Task: estimate the DFT-r2SCAN result for RhGa/AlN (0001).
Answer: interface energy E$_{int}$ 2.33 J m-2

Task: estimate the DFT-r2SCAN result for Pt$_{2}$Si/Si (110), with interfacial Te.
Answer: interface energy E$_{int}$ 0.65 J m-2

Task: estimate the DFT-r2SCAN result for Lu/InP (110).
Answer: interface energy E$_{int}$ -4.01 J m-2

Q: What does DFT-r2SCAN give for Rh$_{3}$Se$_{8}$/Ge (111)?
A: The interface energy E$_{int}$ is 0.33 J m-2.

Task: estimate the DFT-r2SCAN result for Ru$_{2}$Si/4H-SiC (000-1).
Answer: interface energy E$_{int}$ 1.49 J m-2

Task: estimate the DFT-r2SCAN result for CuAl$_{2}$/AlAs (110).
Answer: interface energy E$_{int}$ 1.11 J m-2

Q: What does DFT-r2SCAN give for ZrGe$_{2}$/ZnS (001)?
A: The interface energy E$_{int}$ is -0.17 J m-2.

Task: estimate the DFT-r2SCAN result for Sn/AlP (001).
Answer: interface energy E$_{int}$ 0.68 J m-2

Q: What does DFT-r2SCAN give for MgGa$_{2}$/InAs (001)?
A: The interface energy E$_{int}$ is 0.11 J m-2.

Q: What does DFT-r2SCAN give for Sm on 4H-SiC(0001)?
A: The interface energy E$_{int}$ is 0.54 J m-2.

Q: What does DFT-r2SCAN give for Zr$_{3}$Si$_{2}$/Si (001), with interfacial S?
A: The interface energy E$_{int}$ is 0.47 J m-2.

Task: estimate the DFT-r2SCAN result for Pd/InP (110).
Answer: interface energy E$_{int}$ -1.95 J m-2

Task: estimate the DFT-r2SCAN result for Ti$_{2}$AlC/AlSb (001).
Answer: interface energy E$_{int}$ 0.96 J m-2

Q: What does DFT-r2SCAN give for ZrSi$_{2}$/Si (110), with interfacial Se?
A: The interface energy E$_{int}$ is 0.91 J m-2.

Task: estimate the DFT-r2SCAN result for W$_{5}$Si$_{3}$/Si (111), with interfacial La.
Answer: interface energy E$_{int}$ 0.91 J m-2

Task: estimate the DFT-r2SCAN result for YNi on AlGaN2(000-1).
Answer: interface energy E$_{int}$ -0.55 J m-2

Q: What does DFT-r2SCAN give for BaSi$_{6}$/Si (001), with interfacial Sb?
A: The interface energy E$_{int}$ is 0.09 J m-2.

Task: estimate the DFT-r2SCAN result for ZrSi2 on Si(110), with segregated Sn.
Answer: interface energy E$_{int}$ 1.28 J m-2

Task: estimate the DFT-r2SCAN result for HfIr$_{3}$/diamond (001).
Answer: interface energy E$_{int}$ 4.04 J m-2

Task: estimate the DFT-r2SCAN result for TiNi$_{2}$Ga/InAlAs$_{2}$ (001).
Answer: interface energy E$_{int}$ 0.84 J m-2

Q: What does DFT-r2SCAN give for TiNi$_{2}$Ga/ZnO (10-10)?
A: The interface energy E$_{int}$ is -0.09 J m-2.

Q: What does DFT-r2SCAN give for Ta$_{5}$Si$_{3}$/Ge (001)?
A: The interface energy E$_{int}$ is 1.40 J m-2.

Task: estimate the DFT-r2SCAN result for HfGa2 on CdZnTe2(001).
Answer: interface energy E$_{int}$ 0.67 J m-2

Q: What does DFT-r2SCAN give for V$_{2}$AlC/GaN (000-1)?
A: The interface energy E$_{int}$ is 0.98 J m-2.